zinc-blende SZn, vacancy-assisted diffusion of substitutional calcium on zinc sites, -2 charge state
functional: DFT-HSE06
remark: The r2SCAN search in 216 sites also met a path whose top is at only about 1.3 eV
migration barrier for 3D percolation: 1.60 eV

alpha-quartz GeO2 [P3121], F on O's site next to a vacancy of Ge
functional: PBE0
remark: F_O–v_Ge(-3) may not be converged; F_O–v_Ge can rearrange into a lower defect
transition level (-/3-) above E<sub>v</sub>: 4.57 eV

CuGaAl4Se8 [P-42m], (001) surface, ending in half a plane of Cu over 2 Se, from the bulk band edges
functional: DFT-HSE06
electron affinity χ: 3.81 eV

beta-Ga2O3 [C2/m], Li on Ga's site next to Li on Ga's site
functional: DFT-HSE06
remark: Li_Ga–Li_Ga(-4) may not be converged
defect magnetic moment μ in the q = -4 state: 0 μ_B

Na<sub>2</sub>CrO<sub>4</sub>·4H<sub>2</sub>O [P2<sub>1</sub>/c], (010) surface plane, terminated by OH over H
functional: DFT-r2SCAN
surface energy: 0.30 J/m²

Cd<sub>2</sub>Mg<sub>2</sub>Se<sub>3</sub>Te [C2], F<sub>Se</sub> center, site 4c at 0.25 0.24 0.26
functional: r²SCAN+rVV10 with HSE06 band edges
zero-phonon line (ZPL) for hole capture at q = -1: 1.42 eV
Franck-Condon shift d<sub>FC</sub> for capture of a hole by a center of charge -1: 0.52 eV
mean energy of the phonons coupled to hole capture by a centre of charge -1: 17 meV
lower bound on the Huang–Rhys factor S for hole capture in charge state -1: 29.7
classical hole capture barrier from the configuration coordinate diagram (initial charge -1): 0.40 eV
peak photon energy emitted if hole capture by the -1 charge state is radiative: 0.91 eV

Li4GeO4 [Cmcm], (111) surface, ending in Li over O and 2 Li
functional: DFT-r2SCAN
calculated E<sub>g</sub>(surface): 4.24 eV

zinc-blende GaAs [F-43m], Ga on As's site next to Sn on Ga's site
functional: DFT-HSE06
remark: Ga_As–Sn_Ga(0) can rearrange into a lower defect
E<sub>bind</sub> for neutral pair from neutral constituents (positive if bound): 1.71 eV

C<sub>14</sub>H<sub>8</sub>Cu<sub>2</sub>N<sub>6</sub>O [C2/c], V<sub>N</sub><sup>0</sup> center, site 8f at 0.13 0.18 0.13, N-rich
functional: r²SCAN+rVV10
formation enthalpy: 1.54 eV

CrF<sub>3</sub> [R-3c], (01-12) surface plane, terminated by a half-occupied layer of F over F and Cr
functional: r²SCAN+U
site-projected magnetic moment of the outermost Cr atoms: 2.29 μ_B

AuCaSb [P6<sub>3</sub>/mmc], (10-12) surface plane, terminated by AuSb over 2 Ca
functional: DFT-r2SCAN
work function: 3.60 eV

Mg<sub>2</sub>P<sub>4</sub>SiSn [I-4], Al<sub>Sn</sub> center
functional: r²SCAN with HSE06 band edges
remark: further charges may be stable
acceptor level (0/-) above E<sub>v</sub>: 0.28 eV
acceptor level (0/-) below E<sub>c</sub>: 2.06 eV

SrErCuS3 [Cmcm], (001) surface, ending in half a plane of SrCuS over S, from the bulk band edges
functional: DFT-r2SCAN
remark: 4f levels left out
electron affinity χ: 3.28 eV

AsGaGeS [P3m1], (0001) surface plane, terminated by S over Ga, from the bulk band edges
functional: DFT-HSE06
VBM depth below vacuum: 5.17 eV

Zr5C4 [R-3m], (10-14) surface, ending in Zr (out of ZrC) over C (out of ZrC), Zr (out of ZrC), C (out of ZrC) and Zr
functional: DFT-r2SCAN
mean in-plane tensile surface stress: -1.9 N/m

GePdTi [P-62m], (11-21) surface plane, terminated by 2 Ge over 2 Ti and, on the other side, terminated by PdGe over Ti
functional: DFT-r2SCAN
averaged surface energy E<sub>surf</sub>: 1.58 J/m²
half the trace of the mean surface stress tensor (tensile positive): 1.9 N/m